Q: What does r2SCAN+U give for Mn3O8Sn (R-3m)?
A: The total magnetic moment per atom is 0.0 Bohr magnetons per atom.

Q: What does DFT-r2SCAN give for Fe4Ni15As (P4/mmm)?
A: The total magnetic moment per atom is 1.1 Bohr magnetons per atom.

Task: estimate the r2SCAN+U result for CoFe4La3O15Sr2 (R3m).
Answer: total magnetic moment per atom 0.0 Bohr magnetons per atom

Q: What does DFT-r2SCAN give for KRh2O4 (Pm)?
A: The total magnetic moment per atom is 0.0 Bohr magnetons per atom.

Task: estimate the DFT-r2SCAN result for As2Li3Pu (P-3m1).
Answer: total magnetic moment per atom 0.8 Bohr magnetons per atom

Task: estimate the DFT-r2SCAN result for La14MgSr (P4/mmm).
Answer: total magnetic moment per atom 0.0 Bohr magnetons per atom

Task: estimate the DFT-r2SCAN result for Al3Ti2V (Cmmm).
Answer: total magnetic moment per atom 0.0 Bohr magnetons per atom

Q: What does DFT-r2SCAN give for AlFeGa4 (I4/mcm)?
A: The total magnetic moment per atom is 0.3 Bohr magnetons per atom.

Q: What does DFT-r2SCAN give for Cd3Na4O8Pu (R-3m)?
A: The total magnetic moment per atom is 0.1 Bohr magnetons per atom.

Q: What does r2SCAN+rVV10 give for BiMnNaSe3 (P21/m)?
A: The total magnetic moment per atom is 0.0 Bohr magnetons per atom.

Q: What does DFT-r2SCAN give for Hf2MnRu (P4/mmm)?
A: The total magnetic moment per atom is 0.5 Bohr magnetons per atom.

Q: What does DFT-r2SCAN give for Cr5MnSi2 (P-4m2)?
A: The total magnetic moment per atom is 0.1 Bohr magnetons per atom.

Task: estimate the r2SCAN+U result for AlCrF8Na2 (Cmmm).
Answer: total magnetic moment per atom 0.2 Bohr magnetons per atom

Task: estimate the r2SCAN+rVV10 result for Ag2F8NaSn (P2/m).
Answer: total magnetic moment per atom 0.0 Bohr magnetons per atom

Task: estimate the DFT-r2SCAN result for tau-Al2B6Ni21.
Answer: total magnetic moment per atom 0.1 Bohr magnetons per atom

Q: What does r2SCAN+U give for Ba2ClF7Ni2 (P21/m)?
A: The total magnetic moment per atom is 0.0 Bohr magnetons per atom.